Calculated properties

Task: estimate the DFT-PBEsol result for hydrogen at the [1-10] tilt Σ3 (112) symmetric coincidence-site-lattice grain boundary in BCC Mo (areal solute density 1/0.73 nm⁻²) (remark: the same calculation in r2SCAN missed its lab check).
Answer: segregation energy from an interstitial site in bulk Mo (negative if bound) (most stable site) -0.59 eV